* a 4-atom Mn cluster on bare θ-TaN(0001), ending in Ta, lowest heaped or upright form: PBEsol minimum Mn-Mn interatomic distance in the cluster 2.38 Å, d_min to surface Ta 2.57 Å, q_B(cluster) -0.49 e, m_s of the cluster (Hirshfeld, net) 5.2 μ_B, energy to detach the cluster from the support with its shape held frozen (positive if bound) 9.68 eV
* Mn_2 cluster on Mo(110) with a 1/2 ML (2×1) O overlayer in threefold hollows, lowest-energy structure found, surface reactions included: r2SCAN+rVV10 (remark: it reacts with the surface, and a lower structure may well be missing) minimum Mn-Mn interatomic distance in the cluster 2.59 Å, d_min to surface O 2.00 Å, q_B(cluster) 1.29 e, m_s of the cluster (Hirshfeld, net) 0.4 μ_B, energy to detach the cluster from the support with its shape held frozen (positive if bound) 5.37 eV